Q: What does r2SCAN+rVV10 give for monoclinic P21/c HfO2 with 6.25% cation-site Gd doping and 1.56% of O sites vacant for charge compensation (stress-free, one quasi-random Hf30Gd2O63 cell)?
A: The average low-frequency dielectric constant at constant strain is 17.1, the minimum principal value of the static relative permittivity tensor at fixed strain is 14.4, the intermediate principal value of the clamped static dielectric tensor is 17.7 and the highest principal static k value at fixed strain is 19.3.

Task: estimate the DFT (LDA) result for perovskite BaTiO3:Ca (6 Ca_Ba per 8 f.u.) (one quasi-random cell, stress-free, space group P42mc, pseudocubic axes a ≤ b ≤ c, single domain at 0 K and fixed strain) (remark: the same calculation in r2SCAN+rVV10 missed its lab check; the perovskite cell's tilts and polarity may come from its cation order; the cell is polar, so this may be a frozen ferroelectric's response).
Answer: average total (electronic + ionic) dielectric constant 132, static k-value in the a direction 176, b-axis static k value 176 and static permittivity parallel to the c axis 43.4

Task: estimate the DFT-PBEsol result for TiO2 (rutile) ((001) film clamped to the lattice of MoO2, space group I-4, the ideal rutile cell's axes a ≤ b, single domain at 0 K and fixed strain) (remark: the same calculation in r2SCAN+rVV10 missed its lab check; undoped rutile TiO2 comes out much too soft).
Answer: average total (electronic + ionic) dielectric constant 61.0, static k value in the film thickness direction 92.0, static k-value in the a direction 45.5, b-axis static k value 45.5 and static permittivity parallel to the c axis 92.0

Q: What does r2SCAN+rVV10 give for polar o-Hf0.5Zr0.5O2 with 6.25% of the cations replaced by Ga and 1.56% of the O sites left vacant as compensation ((111) film at +1% biaxial strain, one quasi-random Hf15Zr15Ga2O63 cell) (remark: not checked against measurements)?
A: The average low-frequency dielectric constant at constant strain is 24.7, the static dielectric constant perpendicular to the film plane at constant strain is 25.1, the tr(ε∞)/3 is 4.83, the static dielectric constant along the long a axis at fixed strain is 20.5, the low-frequency dielectric constant along [010], clamped cell is 26.0 and the static dielectric tensor component ε33 at fixed strain, with 3 along the polar axis c is 27.7.

Task: estimate the DFT (LDA) result for monoclinic P21/c HfO2 with 6.25% cation-site Al doping and 1.56% of O sites vacant for charge compensation (clamped to the polar phase's (001) plane at -2% biaxial strain, in its own lowest orientation, one quasi-random Hf30Al2O63 cell) (remark: not checked against measurements).
Answer: average low-frequency dielectric constant at constant strain 17.0, out-of-plane static permittivity at fixed strain, long axis along the film normal and twofold axis in plane 14.9, tr(ε∞)/3 4.92, minimum principal value of the static relative permittivity tensor at fixed strain 14.2, intermediate principal value of the clamped static dielectric tensor 17.8 and highest principal static k value at fixed strain 19.1

Q: What does DFT-PBEsol give for tetragonal P42/nmc ZrO2 with Yb substituting 6.25% of the cation sites and charge-compensating vacancies on 1.56% of the O sites (stress-free, one quasi-random Zr30Yb2O63 cell) (remark: the same calculation in r2SCAN+rVV10 missed its lab check)?
A: The average low-frequency dielectric constant at constant strain is 43.3, the minimum principal value of the static relative permittivity tensor at fixed strain is 22.2, the intermediate principal value of the clamped static dielectric tensor is 53.2 and the highest principal static k value at fixed strain is 54.7.

Q: What does r2SCAN+rVV10 with PBEsol's Born charges and ε∞ give for anatase TiO2 with 1 La for Ti and 1 V for Ti in 8 formula units (lowest arrangement found, stress-free, space group Cm, the ideal anatase cell's axes a ≤ b, single domain at 0 K and fixed strain) (remark: this method missed its lab check; a very soft mode makes the permittivity uncertain along one axis; functionals disagree over twofold along one direction; functionals give different space groups; the cell is polar, so this may be a frozen ferroelectric's response)?
A: The average total (electronic + ionic) dielectric constant is 57.3, the static k-value in the a direction is 32.4, the b-axis static k value is 117 and the static permittivity parallel to the c axis is 22.8.

Q: What does DFT-PBEsol give for polar o-HfO2 with 3.12% of the cations replaced by Ba and 1.56% of the O sites left vacant as compensation ((111) film at 0% biaxial strain, one quasi-random Hf31BaO63 cell) (remark: not checked against measurements)?
A: The average low-frequency dielectric constant at constant strain is 22.6, the static dielectric constant perpendicular to the film plane at constant strain is 22.8, the tr(ε∞)/3 is 5.12, the static dielectric constant along the long a axis at fixed strain is 20.4, the low-frequency dielectric constant along [010], clamped cell is 24.1 and the static dielectric tensor component ε33 at fixed strain, with 3 along the polar axis c is 23.2.

Q: What does DFT-PBEsol give for lutetium and niobium co-doped ZrO2, monoclinic P21/c polymorph, 12.5% and 12.5% of cation sites respectively (stress-free, one quasi-random Zr24Lu4Nb4O64 cell)?
A: The average low-frequency dielectric constant at constant strain is 21.8, the minimum principal value of the static relative permittivity tensor at fixed strain is 17.5, the intermediate principal value of the clamped static dielectric tensor is 22.8 and the highest principal static k value at fixed strain is 25.2.

Task: estimate the r2SCAN+rVV10 with PBEsol's Born charges and ε∞ result for rutile-structured TiO2 with 1 aluminum substituted for titanium and 1 interstitially incorporated hydrogen per 16 formula units (lowest arrangement found, stress-free, space group P1, the ideal rutile cell's axes a ≤ b, single domain at 0 K and fixed strain) (remark: this method missed its lab check; the rutile cell can't hold a distortion that may lower it; functionals disagree over twofold along one direction; the cell is polar, so this may be a frozen ferroelectric's response; undoped rutile TiO2 comes out much too soft).
Answer: average total (electronic + ionic) dielectric constant 165, static k-value in the a direction 118, b-axis static k value 141 and static permittivity parallel to the c axis 236

Task: estimate the DFT (LDA) result for tetragonal P42/nmc ZrO2 with Nd substituting 12.5% of the cation sites and charge-compensating vacancies on 3.12% of the O sites (stress-free, one quasi-random Zr28Nd4O62 cell) (remark: the same calculation in r2SCAN+rVV10 missed its lab check).
Answer: average low-frequency dielectric constant at constant strain 31.7, minimum principal value of the static relative permittivity tensor at fixed strain 26.0, intermediate principal value of the clamped static dielectric tensor 31.4 and highest principal static k value at fixed strain 37.8

Task: estimate the DFT (LDA) result for polar orthorhombic (Pca21) ZrO2 with Ti on 6.25% of the cation sites ((111) film at 0% biaxial strain, one quasi-random Zr30Ti2O64 cell) (remark: not checked against measurements).
Answer: average low-frequency dielectric constant at constant strain 26.4, static dielectric constant perpendicular to the film plane at constant strain 26.3, tr(ε∞)/3 5.64, static dielectric constant along the long a axis at fixed strain 22.7, low-frequency dielectric constant along [010], clamped cell 29.1 and static dielectric tensor component ε33 at fixed strain, with 3 along the polar axis c 27.4

Task: estimate the DFT (LDA) result for Sr4Ti3O10 in the Ruddlesden-Popper structure with 1 substitutional Sn on the Ti sublattice per 2-formula-unit cell (stress-free, space group C2/m, the ideal Ruddlesden-Popper cell's axes a ≤ b, single domain at 0 K and fixed strain) (remark: the same calculation in r2SCAN+rVV10 missed its lab check).
Answer: average total (electronic + ionic) dielectric constant 73.2, static k-value in the a direction 92.2, b-axis static k value 92.2 and static permittivity parallel to the c axis 35.1

Task: estimate the r2SCAN+rVV10 with PBEsol's Born charges and ε∞ result for a SrTiO3–BaZrO3 perovskite superlattice with (001) orientation (2 and 2 cation planes in turn, stress-free, space group Pc, pseudocubic axes a ≤ b, single domain at 0 K and fixed strain) (remark: this method missed its lab check; the cell is polar, so this may be a frozen ferroelectric's response; omits the quantum motion that keeps real SrTiO3 non-polar).
Answer: average total (electronic + ionic) dielectric constant 37.7, out-of-plane static relative permittivity 48.9, static k-value in the a direction 32.1, b-axis static k value 32.1 and static permittivity parallel to the c axis 48.9

Q: What does DFT (LDA) give for rutile-structured TiO2 with 1 aluminum substituted for titanium and 1 interstitially incorporated hydrogen per 8 formula units (lowest arrangement found, (001) film at +2% biaxial strain, space group P1, the ideal rutile cell's axes a ≤ b, single domain at 0 K and fixed strain) (remark: the same calculation in r2SCAN+rVV10 missed its lab check; undoped rutile TiO2 comes out much too soft)?
A: The average total (electronic + ionic) dielectric constant is 108, the static k value in the film thickness direction is 155, the static k-value in the a direction is 81.8, the b-axis static k value is 88.4 and the static permittivity parallel to the c axis is 155.

Q: What does DFT-PBEsol give for Ge-doped monoclinic ZrO2 (P21/c) with 6.25% of cation sites substituted (clamped to the polar phase's (001) plane at -2% biaxial strain, in its own lowest orientation, one quasi-random Zr30Ge2O64 cell) (remark: not checked against measurements)?
A: The average low-frequency dielectric constant at constant strain is 19.9, the out-of-plane static permittivity at fixed strain, long axis along the film normal and twofold axis in plane is 16.8, the tr(ε∞)/3 is 5.31, the minimum principal value of the static relative permittivity tensor at fixed strain is 16.6, the intermediate principal value of the clamped static dielectric tensor is 21.1 and the highest principal static k value at fixed strain is 22.0.

Q: What does DFT-PBEsol give for o-Hf0.5Zr0.5O2 (Pca2₁, polar) ((111) film at +1% biaxial strain, one quasi-random Hf16Zr16O64 cell) (remark: not checked against measurements)?
A: The average low-frequency dielectric constant at constant strain is 25.3, the static dielectric constant perpendicular to the film plane at constant strain is 24.6, the tr(ε∞)/3 is 5.33, the static dielectric constant along the long a axis at fixed strain is 21.9, the low-frequency dielectric constant along [010], clamped cell is 28.1 and the static dielectric tensor component ε33 at fixed strain, with 3 along the polar axis c is 25.9.

Q: What does DFT-r2SCAN give for P21/c HfO2 (clamped to the polar phase's (101) plane at -1% biaxial strain, in its own lowest orientation) (remark: not checked against measurements; the monoclinic phase is strongly distorted; functionals disagree widely)?
A: The average low-frequency dielectric constant at constant strain is 54.1, the static permittivity normal to the film (at fixed strain, with its long axis at about 45° to the film's normal, its twofold axis in the film's plane and the normal within its acute angle) is 31.2, the minimum principal value of the static relative permittivity tensor at fixed strain is 16.2, the intermediate principal value of the clamped static dielectric tensor is 27.8 and the highest principal static k value at fixed strain is 118.4.

Task: estimate the DFT (LDA) result for tetragonal (P42/nmc) HfO2 with Gd on 6.25% of the cation sites and Nb on 6.25% of the cation sites (stress-free, one quasi-random Hf28Gd2Nb2O64 cell) (remark: the same calculation in r2SCAN+rVV10 missed its lab check; linear only in small fields).
Answer: average low-frequency dielectric constant at constant strain 45.8, minimum principal value of the static relative permittivity tensor at fixed strain 21.9, intermediate principal value of the clamped static dielectric tensor 48.7 and highest principal static k value at fixed strain 66.7

Task: estimate the DFT (LDA) result for rutile TiO2 with 4 Ti replaced by Al and 2 oxygen vacancies in a supercell of 12 formula units (one quasi-random cell, stress-free, space group Pm, the ideal rutile cell's axes a ≤ b, single domain at 0 K and fixed strain) (remark: the same calculation in r2SCAN+rVV10 missed its lab check; undoped rutile TiO2 comes out much too soft).
Answer: average total (electronic + ionic) dielectric constant 35.9, static k-value in the a direction 36.9, b-axis static k value 36.9 and static permittivity parallel to the c axis 34.0

Q: What does DFT (LDA) give for Al/Ta co-substituted Pca2₁ HfO2 (Al on 3.12% of cation sites, Ta on 3.12% of cation sites) (stress-free, one quasi-random Hf30AlTaO64 cell)?
A: The average low-frequency dielectric constant at constant strain is 21.5, the static dielectric constant along the long a axis at fixed strain is 19.1, the low-frequency dielectric constant along [010], clamped cell is 23.8 and the static dielectric tensor component ε33 at fixed strain, with 3 along the polar axis c is 21.6.

Q: What does DFT-PBEsol give for Hf-substituted anatase TiO2 (3 Hf on Ti sites per 8 formula units) (one quasi-random cell, stress-free, space group P2, the ideal anatase cell's axes a ≤ b, single domain at 0 K and fixed strain) (remark: the same calculation in r2SCAN+rVV10 missed its lab check; a very soft mode makes the permittivity uncertain along one axis; the cell is polar, so this may be a frozen ferroelectric's response)?
A: The average total (electronic + ionic) dielectric constant is 127, the static k-value in the a direction is 177, the b-axis static k value is 177 and the static permittivity parallel to the c axis is 26.7.

Task: estimate the DFT-r2SCAN result for polar o-Hf0.5Zr0.5O2 with 12.5% of the cations replaced by La and 3.12% of the O sites left vacant as compensation ((001) film at +2% biaxial strain, one quasi-random Hf14Zr14La4O62 cell) (remark: not checked against measurements; the polar phase is strongly distorted).
Answer: average low-frequency dielectric constant at constant strain 30.1, static dielectric constant perpendicular to the film plane at constant strain 34.5, tr(ε∞)/3 4.74, static dielectric constant along the long a axis at fixed strain 23.6, low-frequency dielectric constant along [010], clamped cell 32.0 and static dielectric tensor component ε33 at fixed strain, with 3 along the polar axis c 34.5

Q: What does r2SCAN+rVV10 with PBEsol's Born charges and ε∞ give for the Ruddlesden-Popper phase Ba2HfO4 ((001) film at +2% biaxial strain, space group I4/mmm, the ideal Ruddlesden-Popper cell's axes a ≤ b, single domain at 0 K and fixed strain) (remark: not checked against measurements; functionals give different space groups)?
A: The average total (electronic + ionic) dielectric constant is 39.9, the static k value in the film thickness direction is 16.8, the static k-value in the a direction is 51.4, the b-axis static k value is 51.4 and the static permittivity parallel to the c axis is 16.8.

Q: What does DFT-HSE06 give for Pca2_1 HfO2 with 12.5 cat.% La clustered on adjacent cation sites and compensating V_O on 3.12% of O sites (stress-free, Hf28La4O62 cell) (remark: the polar phase is strongly distorted)?
A: The average low-frequency dielectric constant at constant strain is 26.7, the static dielectric constant along the long a axis at fixed strain is 21.4, the low-frequency dielectric constant along [010], clamped cell is 29.0 and the static dielectric tensor component ε33 at fixed strain, with 3 along the polar axis c is 29.7.

Task: estimate the DFT-HSE06 result for tetragonal HfO2 in P42/nmc with Y at 6.25% and Ti at 3.12% of the cation sites and O vacancies at 1.56% of the O sites for charge neutrality (stress-free, one quasi-random Hf29Y2TiO63 cell) (remark: the same calculation in r2SCAN+rVV10 missed its lab check; the tetragonal cell is distorted, and is tetragonal only on average).
Answer: average low-frequency dielectric constant at constant strain 39.4, minimum principal value of the static relative permittivity tensor at fixed strain 20.2, intermediate principal value of the clamped static dielectric tensor 44.9 and highest principal static k value at fixed strain 53.2

Q: What does DFT-HSE06 give for tetragonal ZrO2 in P42/nmc with La at 3.12% and Al at 3.12% of the cation sites and O vacancies at 1.56% of the O sites for charge neutrality (stress-free, one quasi-random Zr30LaAlO63 cell) (remark: the same calculation in r2SCAN+rVV10 missed its lab check; the tetragonal cell is distorted, and is tetragonal only on average)?
A: The average low-frequency dielectric constant at constant strain is 38.6, the minimum principal value of the static relative permittivity tensor at fixed strain is 20.1, the intermediate principal value of the clamped static dielectric tensor is 41.3 and the highest principal static k value at fixed strain is 54.4.

Q: What does DFT-r2SCAN give for tetragonal P42/nmc ZrO2 with Sc substituting 6.25% of the cation sites and charge-compensating vacancies on 1.56% of the O sites (clamped to the polar phase's (111) plane at +3% biaxial strain, in its own lowest orientation, one quasi-random Zr30Sc2O63 cell) (remark: the same calculation in r2SCAN+rVV10 missed its lab check; the tetragonal cell is distorted, and is tetragonal only on average)?
A: The average low-frequency dielectric constant at constant strain is 31.5, the clamped static out-of-plane κ for a fourfold axis about 55° to the film normal is 24.4, the minimum principal value of the static relative permittivity tensor at fixed strain is 19.4, the intermediate principal value of the clamped static dielectric tensor is 27.6 and the highest principal static k value at fixed strain is 47.3.

Task: estimate the r2SCAN+rVV10 result for Sc/Nb co-substituted Pca2₁ ZrO2 (Sc on 3.12% of cation sites, Nb on 3.12% of cation sites) (stress-free, one quasi-random Zr30ScNbO64 cell).
Answer: average low-frequency dielectric constant at constant strain 25.5, static dielectric constant along the long a axis at fixed strain 21.8, low-frequency dielectric constant along [010], clamped cell 27.3 and static dielectric tensor component ε33 at fixed strain, with 3 along the polar axis c 27.3

Q: What does DFT-PBEsol give for Ti-doped monoclinic HfO2 (P21/c) with 6.25% of cation sites substituted (clamped to the polar phase's (001) plane at +1% biaxial strain, in its own lowest orientation, one quasi-random Hf30Ti2O64 cell) (remark: not checked against measurements)?
A: The average low-frequency dielectric constant at constant strain is 20.2, the out-of-plane static permittivity at fixed strain, long axis along the film normal and twofold axis in plane is 16.4, the tr(ε∞)/3 is 5.12, the minimum principal value of the static relative permittivity tensor at fixed strain is 16.0, the intermediate principal value of the clamped static dielectric tensor is 21.9 and the highest principal static k value at fixed strain is 22.7.

Q: What does DFT-PBEsol give for tetragonal P42/nmc Hf0.5Zr0.5O2 with Ga substituting 12.5% of the cation sites and charge-compensating vacancies on 3.12% of the O sites (clamped to the polar phase's (111) plane at 0% biaxial strain, in its own lowest orientation, one quasi-random Hf14Zr14Ga4O62 cell) (remark: the same calculation in r2SCAN+rVV10 missed its lab check; the tetragonal cell is distorted, and is tetragonal only on average; linear only in small fields)?
A: The average low-frequency dielectric constant at constant strain is 29.2, the clamped static out-of-plane κ for a fourfold axis about 55° to the film normal is 28.0, the minimum principal value of the static relative permittivity tensor at fixed strain is 23.0, the intermediate principal value of the clamped static dielectric tensor is 31.4 and the highest principal static k value at fixed strain is 33.2.

Q: What does DFT-PBEsol give for monoclinic P21/c ZrO2 with 3.12% cation-site Mg doping and 1.56% of O sites vacant for charge compensation (clamped to the polar phase's (001) plane at 0% biaxial strain, in its own lowest orientation, one quasi-random Zr31MgO63 cell) (remark: not checked against measurements)?
A: The average low-frequency dielectric constant at constant strain is 20.1, the out-of-plane static permittivity at fixed strain, long axis along the film normal and twofold axis in plane is 16.9, the tr(ε∞)/3 is 5.24, the minimum principal value of the static relative permittivity tensor at fixed strain is 16.7, the intermediate principal value of the clamped static dielectric tensor is 21.6 and the highest principal static k value at fixed strain is 22.1.